rhombohedral Fe8Al3 (R-3m, No. 166), in the ferromagnetic phase
functional: PBEsol
energy of formation: -0.21 eV per atom

tetragonal Hf2GeAs3 (P-4m2, No. 115)
functional: HSE06
energy of formation: -0.82 eV per atom

hexagonal Co4AgNi (P-6m2, No. 187)
functional: r²SCAN
energy of formation: 0.17 eV per atom

In3NP2 (P3m1)
functional: optB88-vdW
remark: doubtful: it includes the strain energy of another functional's geometry
energy of formation: -0.05 eV per atom

MoIr3Pt4 (I4/mmm)
functional: PBEsol
energy of formation: -0.06 eV per atom

WIr2Co (Ama2)
functional: HSE06
remark: doubtful
energy of formation: -0.30 eV per atom

rhombohedral Fe3CoSi4 (R3, No. 146)
functional: optB88-vdW
remark: doubtful: it includes the strain energy of another functional's geometry
energy of formation: -0.42 eV per atom

monoclinic Fe4Pt3Mn (C2/m, No. 12)
functional: PBEsol
energy of formation: -0.07 eV per atom

rhombohedral Ga4Al3Sb2As5 (R3m, No. 160)
functional: PBEsol
energy of formation: -0.26 eV per atom

tetragonal Hf4MoGa (P4/mcc, No. 124)
functional: LDA
remark: doubtful: it includes the strain energy of another functional's geometry
energy of formation: -0.16 eV per atom

rhombohedral Y3AsO6 (R-3, No. 148)
functional: PBEsol
energy of formation: -3.00 eV per atom

orthorhombic Zr2Co3NiSi4 (C222, No. 21)
functional: SevenNet-l3i5 (machine-learned potential)
energy of formation: -0.83 eV per atom

trigonal MgHgSeTe (P3m1, No. 156)
functional: r²SCAN
energy of formation: -0.70 eV per atom

cubic Y2AuMg (Fm-3m, No. 225)
functional: SCAN+rVV10
energy of formation: -0.59 eV per atom

trigonal Pt5Ni2Si2Ge2 (P3m1, No. 156)
functional: PBEsol
energy of formation: -0.44 eV per atom

hexagonal LaPtPdIn (P6_3mc, No. 186)
functional: LDA
remark: doubtful: it includes the strain energy of another functional's geometry
energy of formation: -0.86 eV per atom

tetragonal V2B (I4/mcm, No. 140)
functional: MS-PBEl
remark: doubtful: it includes the strain energy of another functional's geometry
energy of formation: -0.57 eV per atom

orthorhombic MnCo4MgAl2 (Pmmm, No. 47)
functional: PBEsol
energy of formation: -0.25 eV per atom

half-Heusler DyAuPb
functional: r²SCAN
energy of formation: -0.67 eV per atom

orthorhombic TaFeB2 (Pnma, No. 62)
functional: PBEsol
energy of formation: -0.66 eV per atom

rhombohedral Cd3SnSe2Te2 (R3m, No. 160)
functional: r²SCAN
energy of formation: -0.47 eV per atom

rhombohedral Na2LiMoO3F3 (R3, No. 146)
functional: HSE06
energy of formation: -2.53 eV per atom

tetragonal Ca2Au5Al2 (P4/mmm, No. 123)
functional: HSE06
remark: doubtful: it includes the strain energy of another functional's geometry
energy of formation: -0.57 eV per atom

orthorhombic AlNi5 (Cmmm, No. 65)
functional: rVV10
energy of formation: -0.28 eV per atom